First-principles data

Q: What does GGA-PBEsol give for a neutral Sn vacancy (next to 1 Ge and 3 Si) in Sn2GeSi (P3m1) (32-atom cell)?
A: The mean outward shift of the defect site's first shell of neighbours is -0.735 Å and the largest shift of a host atom is 2.340 Å.

Task: estimate the GGA-PBE result for a neutral Ga-on-Ag antisite defect in AgGaSn2O6 (R3, rhombohedral) (supercell size: 40 atoms).
Answer: mean outward shift of the defect site's first shell of neighbours -0.357 Å and largest shift of a host atom 0.358 Å

Task: estimate the GGA-PBE result for a neutral Te vacancy (site 5 of 5) in Sb4SeTe5 (P1) (30-atom cell).
Answer: mean outward shift of the defect site's first shell of neighbours -0.097 Å and largest shift of a host atom 0.544 Å

Task: estimate the GGA-PBE result for a neutral Al-on-Ga antisite (site 1 of 3) in InGa3Al2N6 (P3m1) (36-atom cell).
Answer: mean outward shift of the defect site's first shell of neighbours -0.056 Å and largest shift of a host atom 0.058 Å

Q: What does GGA-PBEsol give for a neutral In-on-Sc antisite defect in ScCu2InO4 (P-3m1, trigonal) (supercell size: 32 atoms)?
A: The mean outward shift of the defect site's first shell of neighbours is 0.050 Å and the largest shift of a host atom is 0.051 Å.

Q: What does GGA-PBEsol give for a neutral C-on-Si antisite defect (site 1 of 3) in 6H-SiC (P63mc, hexagonal) (supercell size: 48 atoms)?
A: The mean outward shift of the defect site's first shell of neighbours is -0.193 Å and the largest shift of a host atom is 0.227 Å.

Task: estimate the GGA-PBE result for a neutral Si-on-Ni antisite defect in FeNiSi4 (R-3m, rhombohedral) (supercell size: 24 atoms).
Answer: mean outward shift of the defect site's first shell of neighbours 0.115 Å and largest shift of a host atom 0.116 Å

Task: estimate the PBE+D3(BJ) result for a neutral Bi-on-Te antisite defect (site 3 of 4) in BiSb3S2Te4 (Cm, monoclinic) (supercell size: 30 atoms).
Answer: mean outward shift of the defect site's first shell of neighbours -0.030 Å and largest shift of a host atom 0.203 Å